Calculated properties

Crystal  Space group  Case  Functional  Integrated spin magnetization in the atom's Voronoi volume [electrons]
monoclinic HfO2  P21/c  F on O's site next to Y on Hf's site, charge +1, spin 1/2, on the O site with 3 Hf at a mean 2.08 Å, about C1 symmetry, nucleus: Hf with 7 O at 2.06 to 2.18 Å, 2.13 Å from the atom with the most spin  DD-PBE0 on HSE06 geometries  -0.019
3C-CSi  #216  Al_{Si}–B_{C} center, 3C polytype, charge -1, spin 1/2, about C3v symmetry, nucleus: Si with 4 C at 1.86 to 1.90 Å, 4.89 Å from the atom with the most spin, mean of 3 alike  PBEsol on HSE06 geometries  0.008